Computed values

Within PBEsol on HSE06 geometries, the C_N–Ge_Al complex in aluminium nitride (charge -1, spin 1/2, about Cs symmetry) (remark: this charge is never the stable one) is found to have a total net spin on aluminum atoms of 0.23 electrons, a total net spin on carbon atoms of 0.01 electrons, a total net spin on germanium atoms of 0.24 electrons and a total net spin on nitrogen atoms of 0.53 electrons.

Within DD-PBE0 on HSE06 geometries, the Ga_Al–H_i complex in α-aluminum(III) oxide (charge 0, spin 1/2, about C3 symmetry) (remark: this charge is never the stable one) is found to have a total net spin on aluminum atoms of 0.01 electrons, a total net spin on gallium atoms of 0.00 electrons, a total net spin on hydrogen atoms of 0.65 electrons and a total net spin on oxygen atoms of 0.34 electrons.